formula; symmetry; theory; bulk modulus B_0 [GPa]
LaCoIn5; P4/mmm; DFT-r2SCAN; 70
LaTe3 (lanthanum telluride); Cmcm; r2SCAN+rVV10; 42
PdTiS2 (palladium titanium sulfide); R-3m; DFT-r2SCAN; 92
Lu2Ni2Ge (lutetium nickel germanide); Immm; DFT-r2SCAN; 115
Hg3Au2S4 (mercury gold sulfide); P-1; r2SCAN+rVV10; 20
HgPdCl6; R-3; r2SCAN+rVV10; 39
Ti-Ni-Zn compound TiNi2Zn; Fm-3m; DFT-r2SCAN; 179
NaSr2O (sodium strontium oxide); Cmme; DFT-r2SCAN; 13